Simulation summary

- Cd3SbBr3 [Pm-3m]: PBEsol νH 0.327, polycrystalline longitudinal sound velocity 3.450 km/s, aggregate shear-wave velocity VS 1.748 km/s, elastic Debye temperature θD 193.1 K
- tetragonal AlHfNbO6 [P4_2nm, no. 102], neutral niobium monovacancy, cell size N_atoms = 36: PBEsol+SOC total magnetic moment per cell 4.999 Bohr magnetons, highest spin moment of any atom 0.926 Bohr magnetons, largest magnitude of the atomic orbital moment μL 0.008 Bohr magnetons